{"compound": "trigonal Al3Ni2Fe", "space_group": "P-3m1, no. 164", "method": "r2SCAN", "shear modulus μ [GPa]": 95, "modulus of elasticity in tension [GPa]": 238}
{"compound": "tetragonal Re3Ta4C4", "space_group": "I4/mmm, no. 139", "method": "PBEsol", "shear modulus μ [GPa]": 205.8, "modulus of elasticity in tension [GPa]": 516}
{"compound": "tetragonal Ti3SbN3", "space_group": "P4/mmm, no. 123", "system": "without spin polarization", "method": "r2SCAN", "shear modulus μ [GPa]": 97.6, "modulus of elasticity in tension [GPa]": 244}
{"compound": "tetragonal Pd3IrFeMn3", "space_group": "P4mm, no. 99", "method": "r2SCAN", "shear modulus μ [GPa]": 75, "modulus of elasticity in tension [GPa]": 194}
{"compound": "triclinic W2BiO7", "space_group": "P-1, no. 2", "method": "r2SCAN+U", "shear modulus μ [GPa]": 61, "modulus of elasticity in tension [GPa]": 147}
{"compound": "Zr3Co4Si4", "space_group": "I4/mmm", "method": "r2SCAN", "shear modulus μ [GPa]": 118, "modulus of elasticity in tension [GPa]": 291}
{"compound": "ZnGeSb2", "space_group": "R3m", "method": "r2SCAN+rVV10", "shear modulus μ [GPa]": 22, "modulus of elasticity in tension [GPa]": 58}
{"compound": "cubic ScTm3S6", "space_group": "Ia-3, no. 206", "method": "r2SCAN", "shear modulus μ [GPa]": 33, "modulus of elasticity in tension [GPa]": 85}
{"compound": "tetragonal Ir5Ba3O15", "space_group": "P4/mbm, no. 127", "method": "r2SCAN", "shear modulus μ [GPa]": 86, "modulus of elasticity in tension [GPa]": 226}
{"compound": "orthorhombic Re4Al6La6Sr6Ba3O35", "space_group": "Immm, no. 71", "method": "r2SCAN", "shear modulus μ [GPa]": 90, "modulus of elasticity in tension [GPa]": 229}
{"compound": "Ba3MnAsF5", "space_group": "P63mc", "method": "r2SCAN+U", "shear modulus μ [GPa]": 27, "modulus of elasticity in tension [GPa]": 71}
{"compound": "tetragonal IrOsTa", "space_group": "I4_1/amd, no. 141", "method": "r2SCAN", "shear modulus μ [GPa]": 157, "modulus of elasticity in tension [GPa]": 406}